Computed values

4H-SiC, lead-for-silicon substitution (Pb(Si)), 4H phase, 1×10^20 cm^-3 neutral defects on hexagonal Si sites, relaxation time approximation at 300 K
functional: r2SCAN + T-matrix and Boltzmann transport
remark: this method missed its lab check
phonon frequency (below which 50% of the heat is carried): 6.7 THz
phonon mean free path (below which 50% of the heat is carried): 77 nm

α-Al₂O₃ (space group R3̄c), iridium-for-aluminum substitution (Ir(Al)), 1e20 neutral defects per cm³ at 300 K, in the relaxation time approximation
functional: PBEsol (partly with r2SCAN force constants) + T-matrix and Boltzmann transport
remark: the same calculation in r2SCAN missed its lab check
phonon frequency (below which 50% of the heat is carried): 4.9 THz
phonon mean free path (below which 50% of the heat is carried): 24 nm

diamond cubic Si (space group Fd-3m), F on Si's site, charge +1, F relaxed off the site, no free-carrier scattering, 1e20 defects/cm³, 300 K, relaxation-time approximation
functional: r2SCAN + T-matrix and Boltzmann transport
remark: this method missed its lab check on dopants that give free carriers; rough, as an atom is too loosely held to be harmonic
phonon frequency (below which 50% of the heat is carried): 2.3 THz
phonon mean free path (below which 50% of the heat is carried): 67 nm

diamond (C), substitutional hydrogen dopant (H(C)), charge state +1, off-center H, free-carrier scattering neglected, defect concentration 1×10²⁰ cm⁻³, 300 K, RTA
functional: PBEsol (partly with r2SCAN force constants) + T-matrix and Boltzmann transport
remark: the same calculation in r2SCAN missed its lab check on dopants that give free carriers; from a small supercell, whose images affect the defect strongly
phonon frequency (below which 50% of the heat is carried): 5.8 THz
phonon mean free path (below which 50% of the heat is carried): 1200 nm

2H-AlN, interstitial silicon (Siᵢ), +2 charge state, 1 × 10²⁰ defects per cm³, at 300 K within the relaxation time approximation, excluding scattering by free carriers
functional: r2SCAN + T-matrix and Boltzmann transport
remark: this method missed its lab check on dopants that give free carriers; the defect's scattering is probably a little low; rough, as a distortion around the defect is nearly unstable
phonon frequency (below which 50% of the heat is carried): 4.4 THz
phonon mean free path (below which 50% of the heat is carried): 200 nm

corundum-type Ga₂O₃, carbon-for-oxygen substitution (C(O)), charge state +4, off-site C (interstitial–vacancy-like), free-carrier scattering neglected, defect concentration 1×10²⁰ cm⁻³, 300 K, RTA
functional: r2SCAN + T-matrix and Boltzmann transport
remark: this method missed its lab check on dopants that give free carriers; the defect's scattering is probably a little low
phonon frequency (below which 50% of the heat is carried): 2.0 THz
phonon mean free path (below which 50% of the heat is carried): 46 nm

wurtzite GaN, interstitial oxygen (Oᵢ), -2 charge state, 1 × 10²⁰ defects per cm³, at 300 K within the relaxation time approximation, excluding scattering by free carriers
functional: PBEsol (partly with r2SCAN force constants) + T-matrix and Boltzmann transport
remark: the same calculation in r2SCAN missed its lab check on dopants that give free carriers; the defect's scattering is probably a little low
phonon frequency (below which 50% of the heat is carried): 2.0 THz
phonon mean free path (below which 50% of the heat is carried): 750 nm

ZnInGaO₄ (space group R3m), boron-for-indium substitution (B(In)), ordered model, charge state 0, off-center B after relaxation, akin to a vacancy–interstitial complex, defect density 1e20 cm^-3, relaxation time approximation at 300 K
functional: PBEsol (partly with r2SCAN force constants) + T-matrix and Boltzmann transport
remark: the same calculation in r2SCAN missed its lab check; the real, disordered material conducts heat much less well
phonon frequency (below which 50% of the heat is carried): 1.3 THz
phonon mean free path (below which 50% of the heat is carried): 230 nm